Computed values

* Bi2Te2Se, sheet, -0.75% biaxial strain in its plane: PBE+D3 hole effective mass mh* harmonically averaged over directions 0.317 m_0, E(ε) − E(0) 0.916 meV per atom, mean normal membrane stress (tension positive) -0.616 N/m
* Na2TaNbO6 (space group R-3): PBE (remark: doubtful) hole effective mass mh* harmonically averaged over directions 3.522 m_0
* CaCdF4 (space group P4/nmm, no. 129): LDA hole effective mass mh* harmonically averaged over directions 1.189 m_0
* YAlO3 (space group R32, no. 155), -3% uniaxial strain parallel to [0001]: SCAN (remark: doubtful) hole effective mass mh* harmonically averaged over directions 1.740 m_0
* Zn2Sc2AlGaO8 (space group Pm): PBEsol (remark: doubtful) hole effective mass mh* harmonically averaged over directions 1.485 m_0
* ferroelectric orthorhombic ZrO2: r2SCAN+rVV10 hole effective mass mh* harmonically averaged over directions 1.938 m_0
* SrPbZrSnO6 (space group Pm), on the lattice of SrPbZrTiO6: PBE (remark: doubtful) hole effective mass mh* harmonically averaged over directions 1.652 m_0
* Rb2Au2I5Cl (space group Cm, no. 8), (100) plane strained biaxially by -2%: PBEsol (remark: doubtful: the gap is so narrow that the bands may be inverted) hole effective mass mh* harmonically averaged over directions 0.198 m_0